Crystal, Symmetry, System, Method, Theoretical min. direct gap [eV]
GaIn3SeS3, Pm, "biaxial ε∥ = -2%, (001) plane", HISS+SOC, 3.004